[PBE0-D3(BJ)//ωB97X-D3(BJ)] reaction C₂HCl₃(g) + e⁻ → CCl₂CCl⁺(g) + H(g) + 2e⁻, parent molecule: trichloroethylene: thermochemical threshold energy at 0 K = 13.32 eV
[PBE0-D3(BJ)//ωB97X-D3(BJ)] gas-phase negative ion formation via e⁻ + FeOBr₂ → FeOBr⁻ + Br (remark: not checked against measurements): thermochemical threshold energy at 0 K = -0.79 eV
[B2GP-PLYP-D3(BJ)//ωB97X-D3(BJ)] the gas-phase ion-pair formation e⁻ + BHEt → BH⁻ + C2H5⁺ + e⁻ (remark: not checked against measurements): thermochemical threshold energy at 0 K = 11.44 eV
[B2GP-PLYP-D3(BJ)//ωB97X-D3(BJ)] gas-phase dissociative electron attachment e⁻ + pyridazine → C4H3N2⁻ (SMILES [c]1ccnnc1) + H (remark: not checked against measurements): thermochemical threshold energy at 0 K = 2.90 eV
[B2GP-PLYP-D3(BJ)//ωB97X-D3(BJ)] gas-phase dissociative ionization e⁻ + RhMe3 → RhMe2⁺ + CH3 + 2 e⁻ (remark: not checked against measurements; a ground state's spin is unsure): thermochemical threshold energy at 0 K = 10.51 eV
[r2SCAN-D4//ωB97X-D3(BJ)] the gas-phase dissociative ionization e⁻ + CF3CH2OCF2CHF2 → CHF2CF2O⁺ (rearranged) + CF3CH2 + 2 e⁻, parent molecule: 1,1,2,2-tetrafluoroethyl 2,2,2-trifluoroethyl ether: thermochemical threshold energy at 0 K = 10.98 eV
[B2GP-PLYP-D3(BJ)//ωB97X-D3(BJ)] gas-phase ion-pair formation e⁻ + GeMe(CF3) → Ge(CF3)⁺ (rearranged) + CH3⁻ + e⁻ (remark: not checked against measurements): thermochemical threshold energy at 0 K = 10.06 eV
[ωB97M-V//ωB97X-D3(BJ)] loss of neutral GaCl₂ on electron ionization of gaseous GaCl₂(NC₄H₈) to leave a rearranged NC₄H₈⁺ cation and 2 free electrons, ligand: pyrrolidino (remark: not checked against measurements): thermochemical threshold energy at 0 K = 8.26 eV
[ωB97M-V//ωB97X-D3(BJ)] the gas-phase ion-pair formation e⁻ + SeH(SiH3) → Se(SiH3)⁺ + H⁻ + e⁻ (remark: not checked against measurements): thermochemical threshold energy at 0 K = 11.54 eV
[ωB97M-V//ωB97X-D3(BJ)] the gas-phase dissociative ionization e⁻ + AlHMeCl → AlHCl⁺ + CH3 + 2 e⁻ (remark: not checked against measurements): thermochemical threshold energy at 0 K = 10.93 eV
[B2GP-PLYP-D3(BJ)//ωB97X-D3(BJ)] gas-phase dissociative electron attachment e⁻ + Ir(hfac)(CO)2 → Ir(CO)2⁻ + hfac, hfac: hexafluoroacetylacetonato (remark: not checked against measurements): thermochemical threshold energy at 0 K = 2.62 eV
[r2SCAN-D4//ωB97X-D3(BJ)] gas-phase dissociative ionization e⁻ + AsHMe2 → AsHMe⁺ + CH3 + 2 e⁻ (remark: not checked against measurements): thermochemical threshold energy at 0 K = 11.16 eV
[B2GP-PLYP-D3(BJ)//ωB97X-D3(BJ)] gas-phase dissociative electron attachment e⁻ + Et2S → CH3CH2SCH2⁻ + CH3, parent molecule: diethyl sulfide (remark: not checked against measurements): thermochemical threshold energy at 0 K = 2.83 eV
[B2GP-PLYP-D3(BJ)//ωB97X-D3(BJ)] gas-phase reaction e + SiCl₂(NH₃) → NH₃⁺ + SiCl₂ + 2e (remark: not checked against measurements): thermochemical threshold energy at 0 K = 10.91 eV
[CCSD(T)//ωB97X-D3(BJ)] electron-induced heterolytic cleavage HfF(OH)₃ → Hf(OH)₃⁺ + F⁻ in the gas phase (remark: not checked against measurements): thermochemical threshold energy at 0 K = 10.04 eV
[B2GP-PLYP-D3(BJ)//ωB97X-D3(BJ)] gas-phase dissociative ionization e⁻ + NbMe2 → NbMe + CH3⁺ + 2 e⁻ (remark: not checked against measurements): thermochemical threshold energy at 0 K = 12.59 eV
[B2GP-PLYP-D3(BJ)//ωB97X-D3(BJ)] gas-phase dissociative ionization e⁻ + Zn(OtBu)2 → Zn(OtBu) + OtBu⁺ (rearranged) + 2 e⁻ (remark: not checked against measurements): thermochemical threshold energy at 0 K = 9.58 eV
[PBE0-D3(BJ)//ωB97X-D3(BJ)] gas-phase dissociative ionization e⁻ + Mo(vinyl)F5 → MoF5⁺ + C2H3 + 2 e⁻ (remark: not checked against measurements): thermochemical threshold energy at 0 K = 11.42 eV
[PBE0-D3(BJ)//ωB97X-D3(BJ)] LaO + F⁺ + 2e⁻ channel in the electron ionization of gas-phase LaOF (remark: not checked against measurements): thermochemical threshold energy at 0 K = 23.44 eV
[PBE0-D3(BJ)//ωB97X-D3(BJ)] the gas-phase dissociative electron attachment e⁻ + 4-FC6H4NH2 → C6H6N⁻ (SMILES Nc1cc[c]cc1) + F, parent molecule: 4-fluoroaniline (remark: not checked against measurements): thermochemical threshold energy at 0 K = 4.55 eV
[PBE0-D3(BJ)//ωB97X-D3(BJ)] SCl₂ + Cl⁺ + 2e⁻ channel in the electron ionization of gas-phase SCl₃ (remark: not checked against measurements): thermochemical threshold energy at 0 K = 13.93 eV
[B2GP-PLYP-D3(BJ)//ωB97X-D3(BJ)] gas-phase dissociative electron attachment e⁻ + SiF3(dmae) → SiF3 + dmae⁻, dmae: 2-dimethylaminoethoxo (remark: not checked against measurements): thermochemical threshold energy at 0 K = 3.81 eV
[ωB97M-V//ωB97X-D3(BJ)] gas-phase dipolar dissociation e⁻ + AlH₃(C₂H₄) → AlH₃⁻ + C₂H₄⁺ + e⁻ (remark: not checked against measurements): thermochemical threshold energy at 0 K = 10.42 eV
[B2GP-PLYP-D3(BJ)//ωB97X-D3(BJ)] the gas-phase dissociative electron attachment e⁻ + Sn(iPr)(NMe2)3 → Sn(NMe2)3 + iPr⁻ (remark: not checked against measurements): thermochemical threshold energy at 0 K = 2.67 eV
[r2SCAN-D4//ωB97X-D3(BJ)] dissociative electron capture by gaseous CF₂ICF₂I to form atomic fluorine and CF₂ICFI⁻ (a loose cluster of fragments), parent molecule: tetrafluoro-1,2-diiodoethane (remark: not checked against measurements): thermochemical threshold energy at 0 K = 1.68 eV
[B2GP-PLYP-D3(BJ)//ωB97X-D3(BJ)] gas-phase dissociative electron attachment e⁻ + GaCl2(Me-amd) → GaCl(Me-amd) + Cl⁻, Me-amd: N,N'-dimethylacetamidinato (remark: not checked against measurements): thermochemical threshold energy at 0 K = 1.01 eV
[CCSD(T)//ωB97X-D3(BJ)] CrO₂(NH₂) + Cl⁺ + 2e⁻ channel in the electron ionization of gas-phase CrO₂Cl(NH₂) (remark: not checked against measurements; some of this molecule's thresholds have a large triples correction; spin-contaminated): thermochemical threshold energy at 0 K = 16.30 eV
[PBE0-D3(BJ)//ωB97X-D3(BJ)] gas-phase dissociative ionization e⁻ + In(allyl)Me2 → In(allyl)Me + CH3⁺ + 2 e⁻ (remark: not checked against measurements): thermochemical threshold energy at 0 K = 12.52 eV
[B2GP-PLYP-D3(BJ)//ωB97X-D3(BJ)] gas-phase dissociative ionization e⁻ + TiCl3(OtBu) → TiCl3 + OtBu⁺ (rearranged) + 2 e⁻ (remark: not checked against measurements): thermochemical threshold energy at 0 K = 10.36 eV
[r2SCAN-D4//ωB97X-D3(BJ)] gas-phase dissociative electron attachment e⁻ + SiMeCl → SiCl + CH3⁻ (remark: not checked against measurements): thermochemical threshold energy at 0 K = 3.02 eV
[r2SCAN-D4//ωB97X-D3(BJ)] SiH₂ + H⁺ + 2e⁻ channel in the electron ionization of gas-phase SiH₃ (remark: not checked against measurements): thermochemical threshold energy at 0 K = 16.82 eV
[B2GP-PLYP-D3(BJ)//ωB97X-D3(BJ)] the gas-phase ion-pair formation e⁻ + W(iPr)F5 → WF5⁻ + iPr⁺ + e⁻ (remark: not checked against measurements): thermochemical threshold energy at 0 K = 7.00 eV